{"compound": "Ba2Au3Sb3O8", "space_group": "R32", "system": "at 5 GPa", "method": "GGA-PBE", "calculated Eg [eV]": 0.0}
{"compound": "ZrSiO4", "space_group": "C2", "observed": "ZrSiO4 (phase not stated): band gap = 6.5 eV (approximate)", "method": "PBEsol0", "calculated Eg [eV]": 7.2}
{"compound": "MoO2", "system": "sheet, +1% biaxial strain in its plane", "method": "HSE", "calculated Eg [eV]": 1.3}
{"compound": "RuIrO4", "space_group": "Cmmm", "system": "-2.4% biaxial strain in the (010) plane, other dimensions held", "method": "GGA-PBEsol", "calculated Eg [eV]": 0.0}